the NbPS(001) surface (space group Immm, orthorhombic) (5.9 Å thick film) was studied in GGA-PBE, where its computed VBM–CBM gap equals 0.00 eV. In experiments on bulk NbPS (Immm), the band gap is 0 eV (a metal, no gap).

A neutral Mo-on-W antisite (next to 4 S and 2 Se) in W2Mo2S5Se3 (space group Pm) (24-atom cell, from the pure elements) was studied in SevenNet-0+D3(BJ) (machine-learned potential), where its E$_{form}$ equals -0.15 eV.